{"formula": "TiB2", "sg": "P6/mmm", "case": "In on Ti's site", "xc": "optB86b-vdW on r2SCAN geometries", "remark": "not checked against measurements; may not be converged with the cell's size", "solution energy of In relative to bulk In and bulk Ti [eV]": 6.90}
{"formula": "the aqueous oxidation of the Si-B bond of SiH2(OH)-BH3⁻ (a cluster model of boron-doped silicon) by H2O2 with F⁻", "case": "3 further explicit waters, etchant at 1 mol/L, its parts already together, one-step oxidation", "xc": "ωB97M-V/SMD//B3LYP-D4", "remark": "this method missed its lab check; continuum solvation is poor at so high a charge", "free energy of activation ΔG_act (25 °C, max. rise from reactants or any prior minimum) [kJ/mol]": 133.2, "log10 k (Eyring, per bond, k in s⁻¹, 25 °C, 1 M preassociated etchant)": -10.5}
{"formula": "substrate-free HfO2 film 6 cation layers thick, cut parallel to the (101) plane of the tetragonal P42/nmc crystal", "case": "indexed on a 3.6 × 3.6 × 5.2 Å cell, with 2 H2O taken up on each face, doped with 1 Ti for Hf per 45 Å² cell, dopants in the middle layers", "xc": "one-shot HSE06 on r2SCAN+rVV10 orbitals and geometries", "remark": "not checked against measurements", "E_sol (from rutile TiO2, releasing m-HfO2) [eV per Ti]": 0.194}
{"formula": "β-Ga2O3", "sg": "C2/m", "case": "N on O's site next to interstitial Ga, in its lowest form at each charge", "xc": "DFT (r2SCAN)", "remark": "not checked against measurements", "Ω_rel at q = 0 [Å3]": 21.6, "strain derivative of the formation energy in charge state 0 under tensile biaxial strain in the (001) plane [meV/%]": -271, "formation energy change per unit tensile strain under [100] uniaxial stress, defect charge 0 [meV/%]": -62}
{"formula": "NiAl", "sg": "Pm-3m", "case": "randomly placed P atoms on Al sites, 6.1 per 100 lattice sites, or 12% of the Al sites", "xc": "DFT (PBEsol)", "g(EF), electronic density of states per atom at the Fermi level [states/(eV atom)]": 0.35}
{"formula": "the gas-phase dissociative ionization e⁻ + Zr(NMe2)3(OSiH3) → Zr(NMe2)3 + SiH3O⁺ (rearranged) + 2 e⁻", "xc": "B2GP-PLYP-D3(BJ)//ωB97X-D3(BJ)", "remark": "not checked against measurements", "thermodynamic energy threshold E_thr at 0 K [eV]": 12.12}
{"formula": "amorphous In-Zn-O with In:Zn = 5:1", "case": "O atom (neighbours Zn at 2.03 Å (which has 5 O), In at 2.20 Å (5 O), In at 2.23 Å (5 O), In at 2.32 Å (6 O)), defect-free quenched configuration #4, spectral broadening 1 eV, measured ZnO peak used as the energy calibration standard", "xc": "r2SCAN with half a core hole", "remark": "such values missed their lab check; a learned potential made the glass", "photon energy at which the O K-edge absorption cross section first reaches 0.25 Mb [eV]": 530.85, "O K-edge XAS intensity-weighted average energy (IWAE, 528–548 eV) [eV]": 538.16, "position of the 1st of 4 absorption peaks at the O K edge [eV]": 532.8, "absorption peak position E_peak at the O K edge (peak 2 of 4) [eV]": 535.6, "energy of the 3rd of 4 peaks in the O K-edge XAS spectrum [eV]": 538.9, "energy of the 4th of 4 peaks in the oxygen K-edge X-ray absorption spectrum [eV]": 542.2}
{"formula": "amorphous InGaZnO_x (In/Ga/Zn molar ratio 1/1/4)", "case": "Zn atom (bonded to 4 O; 2.59 Å from the defect) at interstitial H (charge +1; as a hydroxyl; nearest metals Zn at 2.4 Å, Zn at 2.4 Å, Zn at 2.4 Å, Zn at 2.6 Å and In at 2.7 Å)", "xc": "LAK on r2SCAN geometries", "remark": "such values missed their lab check; a learned potential made the glass; includes a lasting rearrangement of the glass", "zinc-67 quadrupolar coupling C_Q [MHz]": 26.8}
{"formula": "amorphous InGaZnO_x (In/Ga/Zn molar ratio 2/1/2)", "case": "In atom (bonded to 4 O; 3.36 Å from the defect) at interstitial H (charge -1; as a hydroxyl; nearest metals Zn at 2.5 Å, In at 2.8 Å, In at 3.0 Å, In at 3.1 Å and Zn at 3.2 Å)", "xc": "HSE06 on r2SCAN geometries", "remark": "such values missed their lab check, which had only other elements; a learned potential made the glass; metals trap two of the electrons, and in HSE06 such forms are almost never as stable as charge +1", "¹¹⁵In NQCC (C_Q) [MHz]": 240}
{"formula": "adsorbate-free rutile-type SnO2(110)", "case": "reaction Sn* + 2 GaCl3(g) → [2 Ga in Sn's place, with 2 Cl adsorbed]* + SnCl4(g) at a top Sn atom (originally bonded to 5 O), lateral cell area of 1.29 nm²", "xc": "rev-vdW-DF2//r2SCAN+rVV10", "remark": "not checked against measurements; sensitive to the slab's thickness; the new atom lies far from the old one's site", "reaction energy of the conversion [eV]": -2.47}
{"formula": "second intermediate in the aqueous cleavage of the Si-Si bond of SiH2F-SiH3 (a cluster model of silicon) by water (helped by H3PO4)", "case": "3 further explicit waters, etchant at 1 mol/L, associative path; at this point: with the bond broken and a new group on the center", "xc": "B3LYP-D4/C-PCM", "length of the Si–Si bond to the leaving group [Å]": 4.231, "length of the new Si-O bond [Å]": 1.635, "angle θ between the newly formed bond and the bond to the leaving group (LG) [°]": 43}
{"formula": "metal-insulator-metal stack (amorphous Al2O3, Mo(110) electrodes, O excess of 6.2 atoms/nm²)", "case": "Al atom (bonded to 4 O at 1.76 to 2.04 Å and 1 N at 1.85 Å; bonded to the added N; 2.6 Å into the amorphous Al2O3 from the electrode's outer plane) at N on O's site (1.0 Å outside the electrode's outer plane) in a stack", "xc": "PBEsol ΔSCF on r2SCAN geometries", "remark": "atoms' shifts narrowly missed their lab check; one small model of the interface; the stack has a lower, rebuilt form; includes a wider rearrangement of the stack; atoms move off their sites; the frozen core made Al's shifts 12% off in test molecules", "Al 2p binding energy shift with respect to the same atom without the defect [eV]": -0.39, "Al 2p initial-state shift referenced to the same atom without the defect [eV]": -0.52, "final-state (screening) contribution to the Al 2p binding energy shift relative to the same atom in the defect-free structure [eV]": 0.13}
{"formula": "the reaction Ru(C6H6)(tmm)* → Ru(tmm)* + C6H6* on Ru(0001) precovered with 7.5 CO per nm²", "case": "1.59 nm² cell, tmm: trimethylenemethane", "xc": "rev-vdW-DF2", "remark": "this method missed its lab check on clean surfaces' barriers; any barrier to entering the layer is left out; DFT didn't follow the whole path", "saddle-point energy with respect to the gaseous reactant [eV]": -0.88}
{"formula": "P transport along the Σ9 (221) symmetric [1-10]-tilt grain boundary in face-centered cubic Rh", "xc": "DFT (r2SCAN)", "remark": "this method missed its lab check", "activation enthalpy of diffusion in the [1-10] direction, including any defect formation enthalpy [eV]": 0.77, "activation enthalpy of diffusion in the [11-4] direction, including any defect formation enthalpy [eV]": 2.94}
{"formula": "α-aluminium oxide", "sg": "#167", "case": "Co-on-Al substitution (CoAl), M_tot = 0 μ_B at q = 0, M_tot = 1 μ_B at q = -1, metastable state at q = -1", "xc": "DFT (r2SCAN)", "remark": "a lower electronic state was found; such energies were too low in their lab check", "vertical optical emission energy, conduction band to defect, charge 0 before capture [eV]": 2.18, "vertical photoionization energy for electron emission from charge state -1 [eV]": 4.95, "photon energy of vertical emission on hole capture at charge -1, if radiative [eV]": 2.20, "E_abs for hole photoemission to the valence band from q = 0 (vertical) [eV]": 4.97}
{"formula": "third transition state in the aqueous cleavage of the Si-P bond of SiF3-PH2 (a cluster model of phosphorus-doped silicon) by OH⁻", "case": "3 further explicit waters, etchant at 1 mol/L, associative path; at this point: H transfer", "xc": "ωB97M-V/SMD//B3LYP-D4", "intrinsic atomic orbital (IAO) charge on the Si center [e]": 2.10, "leaving-phosphorus IAO charge [e]": -0.50}